At the r2SCAN ΔSCF level, an In atom (neighbours O at 2.09, 2.13, 2.14, 2.16, 2.20 and 2.24 Å; nearest metal In at 3.09 Å) in amorphous InGaZnO_x (In/Ga/Zn molar ratio 1/2/1) (pristine, quenched model 1) (remark: not checked against measurements; a learned potential made the glass) shows a ΔBE(In 3d) relative to the In mean in the defect-free film of -0.56 eV. According to r2SCAN ΔSCF, an In atom (with a share of the trapped electrons; neighbours O at 2.08, 2.13 and 2.26 Å; nearest metal Ga at 2.59 Å; 3.59 Å from the defect) at interstitial H (charge -1; as a hydroxyl; nearest metals In at 2.6 Å, In at 2.7 Å, Ga at 2.9 Å, Ga at 3.0 Å and Ga at 3.2 Å) in amorphous In-Ga oxide (In:Ga = 1:2) (remark: not checked against measurements; a learned potential made the glass; metals trap two of the electrons, and in HSE06 such forms are almost never as stable as charge +1; includes a lasting rearrangement of the glass; without the cell's charged background, about 0.2 eV higher per unit of positive charge) has a ΔBE(In 3d) relative to the In mean in the defect-free film of -0.72 eV. According to LAK ΔSCF on r2SCAN geometries, an In atom (with a share of the trapped electrons; neighbours O at 2.13, 2.20, 2.25 and 2.26 Å; nearest metal Zn at 2.61 Å; 2.6 Å from the defect) at interstitial H (charge -1; as a hydroxyl; nearest metals Zn at 2.3 Å, Ga at 2.3 Å, In at 2.6 Å, In at 2.8 Å and In at 2.8 Å) in InGaZnO4 in a low-density amorphous state at 4.75 g/cm³ (remark: not checked against measurements; a learned potential made the glass; it may ionize in a larger cell; metals trap two of the electrons, and in HSE06 such forms are almost never as stable as charge +1; includes a lasting rearrangement of the glass; without the cell's charged background, about 0.2 eV higher per unit of positive charge) has a ΔBE(In 3d) relative to the In mean in the defect-free film of -0.77 eV. At the LAK ΔSCF on r2SCAN geometries level, an In atom (with a share of the trapped electrons; neighbours O at 2.10, 2.21 and 2.23 Å; nearest metal Zn at 2.60 Å; 4.26 Å from the defect) at interstitial H (charge -1; as a hydroxyl; nearest metals Zn at 2.3 Å, Zn at 2.3 Å, Zn at 2.6 Å, Zn at 2.7 Å and Zn at 2.9 Å) in amorphous indium-zinc oxide (1:5 In:Zn) (remark: not checked against measurements; a learned potential made the glass; it may ionize in a larger cell; metals trap two of the electrons, and in HSE06 such forms are almost never as stable as charge +1; without the cell's charged background, about 0.2 eV higher per unit of positive charge) shows a ΔBE(In 3d) relative to the In mean in the defect-free film of -0.77 eV. At the r2SCAN ΔSCF level, an In atom (with a share of the trapped electrons; neighbours O at 2.10, 2.16, 2.20 and 2.56 Å; nearest metal In at 2.83 Å; 5.02 Å from the defect) at interstitial H (charge -1; as a hydroxyl; nearest metals Ga at 2.4 Å, Zn at 2.6 Å, Zn at 2.8 Å, In at 2.9 Å and Ga at 3.0 Å) in amorphous In-Ga-Zn oxide (In:Ga:Zn = 4:2:3) (remark: not checked against measurements; a learned potential made the glass; metals trap two of the electrons, and in HSE06 such forms are almost never as stable as charge +1; without the cell's charged background, about 0.2 eV higher per unit of positive charge) shows a ΔBE(In 3d) relative to the In mean in the defect-free film of -0.23 eV. At the HSE06 ΔSCF on r2SCAN geometries level, an In atom (neighbours O at 2.13, 2.15, 2.18, 2.18 and 2.36 Å; H at 1.94 Å; nearest metal In at 3.28 Å; 1.94 Å from the defect) at an O vacancy holding one H (charge +1; as H on metal; the missing O was bonded to 4 In; nearest metals In at 2.0 Å, In at 2.1 Å, In at 2.4 Å, In at 2.4 Å and In at 3.7 Å) in amorphous In2O3 (remark: not checked against measurements; a learned potential made the glass; without the cell's charged background, about 0.2 eV higher per unit of positive charge) shows a ΔBE(In 3d) relative to the In mean in the defect-free film of 0.15 eV. According to r2SCAN ΔSCF, the complex formed by a P vacancy and H at an interstitial site in indium monophosphide (InP) (charge +2, atom: In with 3 P at 2.50 to 2.51 Å, 3.0 Å from the defect) (remark: such values missed their lab check, which had only other elements; one k-point can split like atoms by about 0.3 eV) has an In 3d XPS chemical shift relative to the defect-free host of 1.04 eV, an initial-state contribution to the In 3d core-level shift relative to the perfect crystal of 1.06 eV and a final-state contribution to the In 3d core-level shift relative to the perfect crystal of -0.02 eV. At the LAK ΔSCF on r2SCAN geometries level, an In atom (neighbours O at 2.13, 2.17, 2.18, 2.19, 2.25 and 2.26 Å; nearest metal In at 2.99 Å; 2.72 Å from the defect) at interstitial H (charge +1; as a hydroxyl; nearest metals Zn at 2.5 Å, Zn at 2.6 Å, In at 2.7 Å, In at 2.8 Å and Ga at 2.9 Å) in amorphous InGaZnO_x (In/Ga/Zn molar ratio 1/1/2) (remark: not checked against measurements; a learned potential made the glass; includes a lasting rearrangement of the glass; without the cell's charged background, about 0.2 eV higher per unit of positive charge) shows a ΔBE(In 3d) relative to the In mean in the defect-free film of 0.19 eV. At the HSE06 ΔSCF on r2SCAN geometries level, an As antisite on the In site in CuAu-I ordered InGaAs2 (P-4m2) (In and Ga in alternate (001) planes (the real alloy is mostly random), charge +2, atom: In with 4 As at 2.61 to 2.68 Å, 4.2 Å from the defect) (remark: such values missed their lab check, which had only other elements; one k-point can split like atoms by about 0.3 eV) shows an In 3d XPS chemical shift relative to the defect-free host of 0.48 eV. At the HSE06 ΔSCF on r2SCAN geometries level, an In atom (neighbours O at 2.12, 2.18, 2.24, 2.26 and 2.30 Å; H at 1.85 Å; nearest metal In at 3.09 Å; 1.85 Å from the defect) at an O vacancy holding one H (charge +1; as H on metal; the missing O was bonded to 3 In; nearest metals In at 2.1 Å, In at 2.3 Å, In at 2.6 Å, In at 2.9 Å and In at 3.3 Å) in amorphous In-Ga-Zn oxide (In:Ga:Zn = 5:1:6) (remark: not checked against measurements; a learned potential made the glass; without the cell's charged background, about 0.2 eV higher per unit of positive charge) shows a ΔBE(In 3d) relative to the In mean in the defect-free film of 0.13 eV. At the r2SCAN ΔSCF level, an In atom (neighbours O at 2.04, 2.09, 2.14 and 2.17 Å; nearest metal Zn at 3.25 Å; 2.22 Å from the defect) at an O vacancy (charge +2; the missing O was bonded to 2 In and 1 Ga; nearest metals In at 2.2 Å, Ga at 2.7 Å, Zn at 2.7 Å, In at 2.7 Å and Zn at 3.0 Å) in amorphous InGaZnO_x (In/Ga/Zn molar ratio 2/1/1) (remark: not checked against measurements; a learned potential made the glass; without the cell's charged background, about 0.2 eV higher per unit of positive charge) shows a ΔBE(In 3d) relative to the In mean in the defect-free film of 0.81 eV. At the r2SCAN ΔSCF level, an In atom (neighbours O at 2.10, 2.10, 2.15 and 2.19 Å; H at 1.87 Å; nearest metal Zn at 2.92 Å; 1.87 Å from the defect) at interstitial H (charge -1; as H on metal; nearest metals In at 1.9 Å, In at 2.0 Å, In at 2.2 Å, In at 3.2 Å and Zn at 3.3 Å) in amorphous indium-zinc oxide (5:1 In:Zn) (remark: not checked against measurements; a learned potential made the glass; usually not the lowest form at this charge; without the cell's charged background, about 0.2 eV higher per unit of positive charge) shows a ΔBE(In 3d) relative to the In mean in the defect-free film of 0.20 eV. At the HSE06 ΔSCF level, an In atom (bonded to 4 O at 2.12 to 2.36 Å and 1 Si at 2.65 Å; 1.9 Å from the defect's centre; 1.1 Å into the amorphous InGaZnO4 from the interface) at an O vacancy (charge 0; 0.4 Å into the amorphous SiO2 from the interface) in a stack of amorphous SiO2 on amorphous InGaZnO4 (model 2) (remark: atoms' shifts narrowly missed their lab check; one small model of the interface; includes a wider rearrangement of the stack) shows an In 3d chemical shift relative to the same atom in the absence of the defect of -0.22 eV. According to PBEsol ΔSCF on HSE06 geometries, an In atom (bonded to 2 O at 2.15 to 2.18 Å and 1 Al at 2.68 Å; 1.3 Å from the defect's centre; 1.1 Å into the amorphous Al2O3 from the interface) at an O vacancy (charge 0; 2.0 Å into the amorphous Al2O3 from the interface) in a stack of amorphous Al2O3 on amorphous InGaZnO4 (remark: atoms' shifts narrowly missed their lab check; one small model of the interface; includes a wider rearrangement of the stack; not converged with the cell's size) has an In 3d chemical shift relative to the same atom in the absence of the defect of 0.05 eV and an In 3d chemical shift due to initial-state effects, relative to the same atom in the defect-free system of 0.29 eV. According to LAK ΔSCF on r2SCAN geometries, an In atom (with a share of the trapped electrons; neighbours O at 2.20, 2.21 and 2.23 Å; H at 2.44 Å; nearest metal In at 2.96 Å; 1.91 Å from the defect) at an O vacancy holding one H (charge -1; as H on metal; the missing O was bonded to 4 In; nearest metals In at 1.9 Å, In at 2.2 Å, In at 2.3 Å, In at 2.7 Å and Zn at 2.9 Å) in amorphous indium-zinc oxide (1:2 In:Zn) (remark: not checked against measurements; a learned potential made the glass; it may ionize in a larger cell; metals trap two of the electrons, and in HSE06 such forms are almost never as stable as charge +1; without the cell's charged background, about 0.2 eV higher per unit of positive charge) has a ΔBE(In 3d) relative to the In mean in the defect-free film of -0.35 eV. According to r2SCAN ΔSCF, an In atom (neighbours O at 2.10, 2.11, 2.13, 2.16 and 2.19 Å; nearest metal Zn at 3.06 Å; 2.42 Å from the defect) at an O vacancy (charge +2; the missing O was bonded to 3 In and 1 Zn; nearest metals In at 2.4 Å, In at 2.6 Å, Zn at 2.6 Å, In at 2.7 Å and In at 3.3 Å) in amorphous InGaZnO_x (In/Ga/Zn molar ratio 4/1/1) (remark: not checked against measurements; a learned potential made the glass; without the cell's charged background, about 0.2 eV higher per unit of positive charge) has a ΔBE(In 3d) relative to the In mean in the defect-free film of 0.62 eV.